Calculated properties

At the r2SCAN+rVV10 level, ordered Rb0.25K0.75TlBr2 (space group R-3m) shows a volume of 36.2 Å3/atom.
At the r2SCAN+rVV10 level, RbCrP2Se5S2 (space group C2) shows a volume of 26.5 Å3/atom.